DFT (PBEsol) predicts that Mg substituting for In (next to 1 Al, 5 In and 8 Pd) in Pd4In3Al (P4/mmm) (1 in 12) has a substitution energy E$_{sub}$ of -0.6 eV.
r2SCAN meta-GGA gives $\mathrm{Zn_{Mo}}$ in wolframite-type magnesium molybdate (1/4 substitution) a substitution energy E$_{sub}$ of 10.0 eV.
DFT (PBEsol) gives Bi substituting for As (site 3 of 5) in Ga6PAs5 (Pm) (1 in 10) a substitution energy E$_{sub}$ of 1.3 eV.
SevenNet-0 (machine-learned potential) gives $\mathrm{In_{Pd}}$ (next to 7 Al, 1 Hf and 6 Pd) in Al$_{2}$HfPd$_{3}$ (P$\bar{3}$m1) (1/18 substitution) a substitution energy E$_{sub}$ of 1.6 eV.
DFT (PBEsol) predicts that Al substituting for Mg (site 1 of 3) in Mg3Ga2SnO8 (Cm) (1 in 6) has a substitution energy E$_{sub}$ of -0.4 eV.
r2SCAN meta-GGA gives $\mathrm{Sn_{As}}$ (site 2 of 3) in As$_{4}$Ca$_{2}$Ni$_{3}$Ti (C222) (1/12 substitution) (remark: doubtful: it includes the strain energy of another functional's geometry) a substitution energy E$_{sub}$ of 1.0 eV.
r2SCAN meta-GGA gives $\mathrm{K_{La}}$ in LaMg$_{9}$Y$_{2}$ (R$\bar{3}$m) (1/4 substitution) a substitution energy E$_{sub}$ of 1.3 eV.
PET-MAD-S 1.6 (machine-learned potential) predicts that $\mathrm{F_{B}}$ in α-molybdenum diboride (P6/mmm) (1/16 substitution) has a substitution energy E$_{sub}$ of 1.0 eV.
HSE06 hybrid DFT gives $\mathrm{Ba_{La}}$ (14-fold site) in Ir$_{2}$La$_{3}$ (R$\bar{3}$) (1/18 substitution) a substitution energy E$_{sub}$ of 1.1 eV.
AM05 predicts that $\mathrm{Hf_{Sc}}$ in rock-salt scandium monosulphide (Fm$\bar{3}$m) (1/16 substitution) (remark: doubtful: it includes the strain energy of another functional's geometry) has a substitution energy E$_{sub}$ of 1.3 eV.
HSE06 hybrid DFT predicts that $\mathrm{Cd_{Cu}}$ in CuF$_{5}$Hg (C2/m) (1/4 substitution) (remark: doubtful: it includes the strain energy of another functional's geometry) has a substitution energy E$_{sub}$ of 0.0 eV.
r2SCAN+rVV10 predicts that $\mathrm{Ge_{Si}}$ (site 2 of 2) in 4H-carborundum (P6$_{3}$mc) (1/16 substitution) has a substitution energy E$_{sub}$ of 1.4 eV.
SevenNet-0 (machine-learned potential) predicts that $\mathrm{S_{N}}$ in FeNTi$_{3}$ (Cmcm) (1/6 substitution) has a substitution energy E$_{sub}$ of 1.8 eV.
PET-OMat-S (machine-learned potential) predicts that $\mathrm{Sb_{Se}}$ (next to 2 Hg and 2 Zn) in CdHg$_{2}$Se$_{5}$Zn$_{2}$ (F222) (1/15 substitution) has a substitution energy E$_{sub}$ of 1.5 eV.
DFT-LDA predicts that $\mathrm{P_{S}}$ in Pb$_{2}$SSnTe$_{2}$ (P$\bar{3}$m1) (1/4 substitution) (remark: doubtful) has a substitution energy E$_{sub}$ of 1.4 eV.
DFT (PBEsol) gives $\mathrm{Fe_{Cu}}$ in Cu$_{2}$InPd (P4/mmm) (1/16 substitution) a substitution energy E$_{sub}$ of 0.7 eV.
MACE-MPA-0 (machine-learned potential) predicts that Zn substituting for Si in CaCo2SiGe (I4mm) (1 in 5) has a substitution energy E$_{sub}$ of 1.6 eV.
DFT (PBEsol) predicts that $\mathrm{Hg_{Al}}$ (4-fold site) in Al$_{5}$Ba$_{4}$CaIn (P$\bar{6}$m2) (1/20 substitution) has a substitution energy E$_{sub}$ of -0.2 eV.
HSE06 hybrid DFT gives $\mathrm{Pb_{Al}}$ (6-fold site) in Ag$_{2}$Al$_{7}$Y$_{3}$ (C2/m) (1/21 substitution) a substitution energy E$_{sub}$ of 1.1 eV.
SOGGA gives As substituting for S (6-fold site) in RbKAu2S2 (Amm2) (1 in 8) (remark: doubtful: it relaxed to a cell whose proportions differ from the given one's by over 8%) a substitution energy E$_{sub}$ of 1.8 eV.
SOGGA gives Si substituting for Sb (next to 4 Ga) in InGaPSb (P-4m2) (1 in 8) a substitution energy E$_{sub}$ of 0.5 eV.
rev-vdW-DF2 predicts that $\mathrm{Nb_{Ta}}$ (next to 3 Mo and 11 Ta) in MoTa$_{6}$ (R$\bar{3}$m) (1/24 substitution) (remark: doubtful: it includes the strain energy of another functional's geometry) has a substitution energy E$_{sub}$ of 0.0 eV.
DFT (PBEsol) gives $\mathrm{N_{O}}$ (site 2 of 2) in Mg$_{5}$O$_{6}$V (C2/m) (1/18 substitution) a substitution energy E$_{sub}$ of 2.9 eV.
PET-OMat-S (machine-learned potential) gives $\mathrm{Pb_{Au}}$ in AgAuBaS$_{2}$ (C2/m) (1/6 substitution) a substitution energy E$_{sub}$ of -0.8 eV.